DFT results

| Formula | Symmetry | Method | WF [eV] |
|---|---|---|---|
| RuY2 (1 1 0) | I4/mcm, tetragonal | r²SCAN | 2.80 |